DFT results

Formula	Symmetry	Case	Functional	Remark	Result	measured
Sc2InAlO6	R3	neutral O vacancy (site 1 of 2), 40-atom cell	r2SCAN+D3(BJ)-ATM	-	calculated widest gap in the density of states around EF 2.421 eV; calculated electronic gap between occupied and empty levels 2.421 eV	-
chalcopyrite copper indium diselenide(110)	-	4.1 Å thick layer	PBE+D3(BJ)	-	electron affinity (EA) 3.79 eV	CuInSe2 (I-42d): electron affinity 4.6 eV
ScCl₃ (scandium chloride)	-	isolated sheet	HSE06 hybrid DFT	-	electron affinity (EA) 3.66 eV	-
fcc silver(001)	-	10.3 Å thick layer	revPBE	-	surface energy σ 0.65 J m-2	Ag (Fm-3m): mean surface energy 1.14 J/m² (crystal-vapour)
La4HfZr3O14	R-3m	-	MACE-MPA-0 (machine-learned potential)	-	volume per atom 14.6 Å3/atom	-
NbVN2	Pmm2	neutral N interstitial, 32-atom cell, from the pure elements	DFT (PBEsol)	-	E_f 3.05 eV	-
Sn2GeS2Se4	Cm	sheet, 2 layers	r2SCAN+D3(BJ)	-	direction-averaged hole mass mh (harmonic mean) 0.360 m_e	-
NaZnSb (sodium zinc antimonide)	-	film with its surfaces parallel to the (100) planes, about 11 Å thick, with lithium in place of the outermost sodium	WC	-	ionisation energy 4.14 eV	-
Mg₂ZnO₃	P3̄m1	Ga_Zn center, site fraction 1/4	PBE0	doubtful	total spin magnetic moment of the cell 0.500 μ_B; highest spin moment of any atom 0.216 μ_B	-
beta-titanium trichloride	-	Zr_Ti center, 16.7% Zr substitution	DFT (PBEsol)	-	N(E) within ~0.4 eV of EF 0.466 states/eV per atom	-
LuOCl (lutetium oxychloride)	P4/nmm	-	DFT (PBE)	-	maximum zone-centre phonon frequency ω_max of the modelled cell 637.5 cm⁻¹	-
Zn₂STe	P3m1	-	PET-MAD-S 1.6 (machine-learned potential)	-	elastic stiffness c44 23.66 GPa	-
K4NaCl5	C2/m	(100) surface, 6.4 Å film	DFT (PBE)	-	⟨dNN⟩ 2.865 angstrom; separation of the film's two opposite outermost atomic planes 4.558 angstrom; closest atom–atom distance 2.765 angstrom	-
2H delafossite silver cobalt oxide(112̄0)	-	4.3 Å thick layer	DFT-LDA	doubtful: it includes the strain energy of another functional's geometry	surface energy σ 1.92 J m-2	-
PbSnSSe(112̄0)	R3m	4.2 Å thick layer	DFT (PBE)	-	ionisation energy 4.65 eV	-
NiAl	R-3m	-	DFT (PBE)	-	a-axis lattice constant 2.732 angstrom; unit-cell parameter c 11.70 angstrom; calculated density 5.643 g/cc; ⟨dNN⟩ 2.508 angstrom; closest atom–atom distance 2.508 angstrom	NiAl (B2, Pm-3m): density 5.9 g/cm³
K₄BePAs(112̄0)	R3m	14.2 Å thick layer	DFT (PBE)	-	ionisation energy 2.72 eV	-
ScInN2	R-3m	neutral Sc vacancy, 28-atom cell, from the pure elements	SevenNet-0 (machine-learned potential)	-	E_f 5.77 eV	-
Al₅P₃As₂(112̄0)	R3m	7.9 Å thick layer	DFT (PBE)	-	ionisation energy 5.57 eV	-
W₄Ge₃Si₅	Amm2	Mo_W center (next to 2 Ge and 8 Si), 25% Mo substitution	DFT (PBE)	-	N(E) within ~0.4 eV of EF 0.169 states/eV per atom	-
LaY₃O₆(112̄0)	P3m1	5.6 Å thick layer	HSE06+D3(BJ)	-	ionisation energy 4.77 eV	-
Bi₂Te₂Se	R3̄m	isolated sheet, number of layers: 1	SevenNet-0+D3(BJ) (machine-learned potential)	-	cleaving energy 0.39 J m-2	-
GeSi₂N₄	P2₁/m	neutral Vac_Ge center, supercell size: 28 atoms, reference: pure elements	DFT-LDA	-	E_f 9.92 eV	-
NbAl3	-	(100) film, about 8 Å thick, with Ni for the outermost Al	DFT (PBEsol)	-	⟨dNN⟩ 2.475 angstrom; thickness t measured between outermost atomic centres 5.500 angstrom; substituent–host nearest-neighbor distance in the film 2.435 angstrom	-
normal spinel magnesium aluminate	-	-	PBE+D3(BJ)	doubtful: it includes the strain energy of another functional's geometry	formation energy from the elements -3.01 eV atom⁻¹	formation enthalpy -552.8 kcal/mol (spinel, 298 K)
SrPd₂As₂(100)	P4/nmm	4.4 Å thick layer	DFT (PBEsol)	-	⟨dNN⟩ 2.585 angstrom; separation of the film's two opposite outermost atomic planes 2.685 angstrom; closest atom–atom distance 2.473 angstrom	-
WMoS₄	P6̄m2	Re_Mo center, site fraction 1/4	r2SCAN+rVV10	doubtful	total spin magnetic moment of the cell 0.125 μ_B; highest spin moment of any atom 0.064 μ_B	-
CoCu2	I4/mmm	-	PET-OMat-S (machine-learned potential)	-	Voigt–Reuss–Hill shear modulus 54.82 GPa; VRH Young's modulus 147.6 GPa; elastic stiffness c11 275.9 GPa; elastic stiffness c12 78.78 GPa; elastic stiffness c13 132.9 GPa; elastic stiffness c33 201.8 GPa	-
alpha-LiErO₂(001)	-	7.8 Å thick layer	rigid-ion Morse (force field)	-	surface energy σ 0.90 J m-2	-
Ba₂LaTaO₆	C2/m	Ag_Ba center, site fraction 1/8	DFT (PBE)	-	calculated widest gap in the density of states around EF 3.244 eV; calculated electronic gap between occupied and empty levels 0.319 eV	-
LaYTe₆	-	neutral Vac_Te center (next to 4 Te and 2 Y) in a sheet, 32 atoms/cell	DFT (PBEsol)	doubtful	WF 4.99 eV	-
GeSb2S2Te2	R3m	sheet, 1 layer	rVV10	-	calculated band-gap energy 0.39 eV	-